Computed values

Compound	Symmetry	Case	Functional	Remark	Result
PtTe	#166	substitutional Ta impurity at the Pt site, on 1 of 14 sublattice sites	PET-OMat-S (machine-learned potential)	doubtful: it includes the strain energy of another functional's geometry	ΔE<sub>sub</sub> 0.51 eV
Ga<sub>2</sub>Al<sub>5</sub>N<sub>7</sub>	#44	substitutional C impurity at the N site (site 2 of 4), 2.86% C-doped	GGA-PBEsol	-	calculated maximum gap around the Fermi energy 2.488 eV; calculated ε(lowest unoccupied) − ε(highest occupied) 0.227 eV
TiSn4S10	P-3m1	In substituting for Sn (site 2 of 2), 1 in 16	r²SCAN+D3(BJ)	-	largest atomic spin magnetic moment 0.131 μB
MgGa<sub>5</sub>	#155	substitutional Ca impurity at the Mg site, 25% Ca-doped	TM	doubtful	near-Fermi-level density of states (DOS, window half-width ≈ 0.4 eV) 0.372 states/eV per atom
Ba3Pt4Sn4	I-42m	-	r²SCAN	-	near-Fermi-level density of states (DOS, window half-width ≈ 0.4 eV) 0.599 states/eV per atom
NiAuIn<sub>2</sub>	#164	(11-20) slab, 6.2 Å thick film	AM05	doubtful: it includes the strain energy of another functional's geometry	γ<sub>surf</sub> 1.06 J/m²
AgBaBiS3	P2_1/m, #11	neutral Ba-on-Bi antisite (BaBi), periodic cell with 24 atoms	MS-B86bl	-	calculated maximum gap around the Fermi energy 1.602 eV; calculated ε(lowest unoccupied) − ε(highest occupied) 0.000 eV
Y<sub>2</sub>Al<sub>3</sub>	#63	-	r²SCAN+SOC	-	near-Fermi-level density of states (DOS, window half-width ≈ 0.4 eV) 0.613 states/eV per atom
Mn<sub>2</sub>Pd<sub>6</sub>Ag	#12	(100) slab, 4.1 Å thick film	GGA-PBEsol	not the ground state	vacuum work function 4.52 eV
wurtzite-derived cadmium germanium nitride	-	(010) slab, 13.7 Å thick film	TASK	-	VBM depth below vacuum 5.64 eV
rhombohedral dysprosium oxyfluoride	-	(0001) slab, 6.3 Å thick film	PBEsol+SOC	-	near-Fermi-level density of states (DOS, window half-width ≈ 0.2 eV) 2.411 states/eV per atom; largest atomic spin magnetic moment 4.737 μB; maximum absolute local orbital moment 2.666 μB
Y<sub>2</sub>Pd<sub>2</sub>Al	#127	(101) slab, 11.7 Å thick film	SevenNet-0 (machine-learned potential)	-	γ<sub>surf</sub> 1.04 J/m²